First-principles data

C34H24O2 [C2/c] / r2SCAN+D3(BJ) / bulk modulus B 11 GPa
Ni5S [C2/m] / DFT (r2SCAN) / bulk modulus B 198 GPa
Sc3TiSn2N2 [P3m1] / PET-OMat-S (machine-learned potential) / bulk modulus B 111 GPa
CdHgSSe [I-4m2] / PET-OMat-S (machine-learned potential) / bulk modulus B 47 GPa
Y5P4S [Immm] / PET-OMat-S (machine-learned potential) / bulk modulus B 84 GPa
RbNa2Bi [Fm-3m] / MACE-MPA-0 (machine-learned potential) / bulk modulus B 13 GPa
Sc2Co3Fe [P6_3/mmc] / DFT (r2SCAN) (remark: doubtful) / bulk modulus B 136 GPa
Sr2ScNbO6 [C2/m] / MACE-MPA-0 (machine-learned potential) / bulk modulus B 143 GPa
Ta3MoN2 [P3m1] / DFT-PBEsol / bulk modulus B 284 GPa
BaSrLiRuO6 [F-43m] / MACE-MPA-0 (machine-learned potential) / bulk modulus B 87 GPa
Ti6Sb2O [C2/m] / DFT-PBEsol / bulk modulus B 138 GPa
MnPt5 [Amm2] / PET-OMat-S (machine-learned potential) / bulk modulus B 173 GPa
Ni [Fm-3m] / DFT-PBEsol / bulk modulus B 227 GPa; vs observed: bulk modulus = 186 GPa (isothermal)
Sc6PAs5 [C2/m] / PET-MAD-S 1.6 (machine-learned potential) / bulk modulus B 91 GPa
BaSr2CdTe4 [P2/m] / DFT-PBEsol / bulk modulus B 35 GPa
PbIn2O4 [Fd-3m] / BEEF-vdW / bulk modulus B 109 GPa
ScTi2N3 [P-3m1] / PET-OMAD-S (machine-learned potential) / bulk modulus B 238 GPa
CaAgSn2 [P4/nmm], lattice parameters set to CaAgBi2 values / hybrid DFT (HSE06) / bulk modulus B 29 GPa
Pd8CuAg [P4/m] / EAM (force field) / bulk modulus B 180 GPa
Hg4S3Te [Pm] / PET-OMat-S (machine-learned potential) / bulk modulus B 44 GPa
W2Ta2C3 [C2/m] / DFT-PBEsol / bulk modulus B 316 GPa
AuNiS2 [C2/c] / MACE-MPA-0 (machine-learned potential) / bulk modulus B 73 GPa
CoZrNi2Si4 [Pmm2] / PET-OMat-S (machine-learned potential) (remark: doubtful: it relaxed to a cell whose proportions differ from the given one's by over 8%) / bulk modulus B 155 GPa
Y4SeS2 [R-3m] / DFT (LDA) / bulk modulus B 86 GPa
HgGa4As4S [R3m] / PET-OMat-S (machine-learned potential) / bulk modulus B 56 GPa
NaSe [Cmce] / DFT (r2SCAN) (remark: doubtful: it relaxed to a cell whose proportions differ from the given one's by over 8%) / bulk modulus B 20 GPa
Al2TiN3 [Cmmm] / DFT-PBEsol / bulk modulus B 270 GPa
Co7Au [Fm-3m] / BEEF-vdW (remark: doubtful: the cell is unstable against strain in DFT) / bulk modulus B 175 GPa
CaMg2Hf9C3 [P-3m1] / MACE-MPA-0 (machine-learned potential) / bulk modulus B 131 GPa
Hf2Mn [I4/mmm] / vdW-DF-cx / bulk modulus B 142 GPa
La2VAlO6 [P4/mmm] / MACE-MPA-0 (machine-learned potential) / bulk modulus B 184 GPa
HfTiN [P4/nmm] / PET-OMat-S (machine-learned potential) / bulk modulus B 172 GPa